Computed values

We ran GGA-PBEsol on wurtzite Al0.75Sc0.25N containing 12.5 at.% lanthanum relative to total cations (zero stress, single Al30Sc12La6N48 SQS, homogeneous polarization switching via the nonpolar h-BN-like phase) (remark: the same calculation in r2SCAN+rVV10 missed its lab check; real films switch at far lower fields) and found that its intrinsic coercive field from the path's steepest slope (forward) is 17.2 MV/cm and its intrinsic coercive field from the path's steepest slope (backward) is 21.4 MV/cm.